Computed values

Compound, Symmetry, System, Functional, Remark, Work function [eV]
Cu3In(0001) slab, P63/mmc, 4.3 Å thick film, HSE06, doubtful, 4.3
HfPdSi(10-10) slab, P-62m, 7.6 Å thick film, r2SCAN, -, 4.1
Ta4Ru(100) slab, I4/m, 10.8 Å thick film, PBEsol, -, 3.9
Pt2Se3Te, P21/m, "atomically thin sheet, 2 layers thick", r2SCAN, -, 4.9